First-principles data

We ran r2SCAN with spin–orbit coupling on CsNa2TcO4 (I-42m) and found that its orbital contribution to the Tc magnetic moment with spins oriented along the c axis is -0.065 μB, its orbital contribution to the O magnetic moment with spins oriented along the c axis is 0.003 μB, its orbital magnetic moment of technetium with spins along the a axis is -0.065 μB and its orbital magnetic moment of oxygen with spins along the a axis is 0.004 μB.
We ran r2SCAN with spin–orbit coupling on holes in orthorhombic lanthanum indate (Pnma, orthorhombic) and found that its (S²σ/τ)_max at T = 300 K is 19 ×10¹⁰ W/(m K² s), its (S²σ/τ)_max at T = 600 K is 33 ×10¹⁰ W/(m K² s) and its (S²σ/τ)_max at T = 900 K is 35 ×10¹⁰ W/(m K² s).
We ran r2SCAN with spin–orbit coupling on TiVPd (P4/nmm) and found that its magnetocrystalline anisotropy constant is 0.022 MJ/m³ and its anisotropy energy E_ani is 0.0060 meV per magnetic atom.
When the point defect Zr_Hf in baddeleyite-type hafnium oxide is calculated with r2SCAN with HSE06 band edges (remark: further charges may be stable), the (-1/0) defect level below the bottom of the conduction band is 0.29 eV and the (-2/-1) defect level below the bottom of the conduction band is 0.05 eV.
When interstitial Sn in Ba2Sn (Pnma) (in the growth that favours it most) is calculated with r2SCAN with HSE06 band edges (remark: further charges may be stable), the ΔE_f(q = 0) with the Fermi energy at the VBM is 1.58 eV.
We ran r2SCAN on potassium hexahydroxoplumbate(IV) (K2Pb(OH)6) (R-3, rhombohedral) (evaluated at temperature T = 300 K) and found that its percent of heat-carrying phonon scattering due to four-phonon processes is 10 and its tunnelling contribution as a percentage of thermal conductivity is 13.
We ran r2SCAN with spin–orbit coupling on NaCrSe2 (R-3m, rhombohedral) and found that its orbital contribution to the Cr magnetic moment with spins oriented along the c axis is 0.003 μB, its orbital contribution to the Se magnetic moment with spins oriented along the c axis is 0.005 μB and its orbital magnetic moment of chromium with spins along the a axis is -0.001 μB.
We ran r2SCAN on the 197Au Mössbauer spectrum of Ca2Pd3Au4 (Fmmm, orthorhombic) and found that its gold quadrupole splitting Δ is -1.97 mm/s, its principal component of the electric field gradient at the gold site is -17.8 ×10²¹ V/m² and its quadrupole asymmetry parameter for gold is 0.53.
We ran r2SCAN+rVV10 on Au(O2)F (C222_1, orthorhombic) and found that its principal component of the electric field gradient at the gold site is 7.34 ×10²¹ V/m², its quadrupole asymmetry parameter for gold is 0.87, its absolute value of eQV_zz/h at the gold nucleus is 97.1 MHz and its highest Au NQR frequency is 54.3 MHz.
When La4Te3S4 (C2/m, monoclinic) is calculated with r2SCAN with spin–orbit coupling, the zero-doping Seebeck coefficient at 900 K in the second most conductive principal direction is 217 μV/K and the undoped Seebeck coefficient along the third-best conducting direction at 900 K is 22 μV/K.
We ran r2SCAN on Mg8Au2In (Imm2, orthorhombic) and found that its principal component of the electric field gradient at the gold site is 7.37 ×10²¹ V/m², its quadrupole asymmetry parameter for gold is 0.30, its absolute value of eQV_zz/h at the gold nucleus is 97.5 MHz and its highest Au NQR frequency is 49.5 MHz.
We ran r2SCAN with spin–orbit coupling on MgCoRhGa (F-43m) and found that its Rh orbital moment for magnetization along [1 −1 1] is 0.007 μB, its Ga orbital moment for magnetization along [1 −1 1] is -0.003 μB, its Rh orbital moment for magnetization along [110] is -0.001 μB and its Ga orbital moment for magnetization along [110] is 0.001 μB.
We ran r2SCAN on a neutral V vacancy in GeV4Se8 (I-4m2) (V-rich) (remark: ends as Ge on V's site, 4.4 Å from a vacancy of Ge) and found that its formation enthalpy is 2.6 eV.
We ran r2SCAN shifted to the HSE06 gap on BaRu(AsO4)2 (P-3, trigonal) and found that its direct absorption coefficient at 589 nm is 14 per μm.
We ran r2SCAN on AgNiSe2 (R-3m) and found that its mean-field critical temperature is 243 K, its paramagnetic Curie temperature θ_p is 243 K and its magnon band width is 244 meV.
When ordered Ba0.25Sr0.25Ca0.5 (Cm, monoclinic) is calculated with r2SCAN, the density of states at the Fermi level is 0.60 per eV per atom.
When the point defect v_Cd in Rb2Cd(SeO3)2 (R-3m, rhombohedral) (defect formation energy minimized over growth conditions) is calculated with r2SCAN with HSE06 band edges (remark: further charges may be stable), the ΔE_f(q = +4) with the Fermi energy at the VBM is 3.85 eV.
We ran r2SCAN on the 193Ir Mössbauer spectrum of RuIr (Pmma, orthorhombic) and found that its iridium quadrupole splitting Δ is 0.09 mm/s, its principal component of the electric field gradient at the iridium site is 0.54 ×10²¹ V/m² and its quadrupole asymmetry parameter for iridium is 0.38.
When CuZnRuO4 (Imma) is calculated with r2SCAN with spin–orbit coupling, the magnetocrystalline anisotropy constant is 1.50 MJ/m³, the anisotropy energy E_ani is 0.36 meV per magnetic atom, the anisotropy field B_a is 12 T, the κ (magnetic hardness) is 4.52 and the upper limit of the energy product is 18 kJ/m³.
When a film of tetragonal MgSiAs2(001) on tetragonal AlGaAs2(001) [zincblende (100)], lattice match 3 is calculated with r2SCAN+rVV10 (remark: not checked against measurements), the valence band offset ΔE_v (positive if lower in AlGaAs2) is -0.09 eV and the conduction band offset ΔE_c (positive if lower in AlGaAs2) is -0.01 eV.
We ran r2SCAN shifted to the HSE06 gap on Cr2SeS2 (Immm, orthorhombic) and found that its direct absorption coefficient at 589 nm is 16 per μm.
When CaLu2 (Fd-3m, cubic) is calculated with r2SCAN, the number of electrons per f.u. not assigned to any atom is 0.03.
When the 197Au Mössbauer spectrum of FePd6Au2 (C2/m, monoclinic) is calculated with r2SCAN, the gold quadrupole splitting Δ is -0.62 mm/s, the principal component of the electric field gradient at the gold site is -5.82 ×10²¹ V/m² and the quadrupole asymmetry parameter for gold is 0.16.
When the point defect v_S in CuAuIn2S4 (Fmm2, orthorhombic) (on the 8c site with fractional coordinates (0, 0.25, 0.1)) is calculated with HSE06, the (0/+2) defect level above the top of the valence band is 0.67 eV and the (0/+2) defect level below the bottom of the conduction band is 1.08 eV.
We ran r2SCAN on the 193Ir Mössbauer spectrum of Ca2Ir3Sn (R-3m, rhombohedral) and found that its iridium quadrupole splitting Δ is -3.47 mm/s, its principal component of the electric field gradient at the iridium site is -22.4 ×10²¹ V/m² and its quadrupole asymmetry parameter for iridium is 0.18.
We ran r2SCAN+rVV10 on CsBiHgCl6 (P312, trigonal) and found that its absolute value of eQV_zz/h at the bismuth nucleus is 0.625 MHz, its highest Bi NQR frequency is 0.104 MHz, its principal component of the electric field gradient at the mercury site is -0.63 ×10²¹ V/m², its quadrupole asymmetry parameter for mercury is 0.00, its absolute value of eQV_zz/h at the mercury nucleus is 5.92 MHz and its highest Hg NQR frequency is 2.96 MHz.
When Sc2ZrNi9 (R-3m) is calculated with r2SCAN with spin–orbit coupling, the magnetocrystalline anisotropy constant is 0.055 MJ/m³ and the anisotropy energy E_ani is 0.0059 meV per magnetic atom.
We ran r2SCAN with spin–orbit coupling on HfZr2Se6 (P-3m1, trigonal) (remark: The undoped crystal's own electrons and holes change the coefficient by 10 μV/K or more up to 10¹⁸ per cm³ at 600 K and up to 10¹⁹ at 900 K, and the second set's often at heavier doping and lower temperature too. Those values hang on the gap, and on giving electrons and holes the same relaxation time. r2SCAN usually makes a gap too narrow. HSE06 gives these bands a gap of 0.82 eV) and found that its intrinsic thermopower at 900 K is 4 μV/K.
We ran r2SCAN on Zn4OS3 (P-43m, cubic) (remark: signs depend on the cell's orientation) and found that its EO coefficient r41 is -0.07 pm/V.
When Sc3IrO7 (C222_1, orthorhombic) is calculated with r2SCAN, the principal component of the electric field gradient at the iridium site is 25.0 ×10²¹ V/m², the quadrupole asymmetry parameter for iridium is 0.53, the absolute value of eQV_zz/h at the iridium nucleus is 494 MHz and the highest Ir NQR frequency is 258 MHz.
We ran r2SCAN on PbAu2F8 (I422, tetragonal) and found that its principal component of the electric field gradient at the lead site is -0.55 ×10²¹ V/m², its principal component of the electric field gradient at the gold site is -22.0 ×10²¹ V/m², its quadrupole asymmetry parameter for gold is 0.04, its absolute value of eQV_zz/h at the gold nucleus is 291 MHz and its highest Au NQR frequency is 145 MHz.
When LiTlNpS3 (Cmcm, orthorhombic) is calculated with r2SCAN, the total magnetic moment per atom is 0.0 μ_B/atom.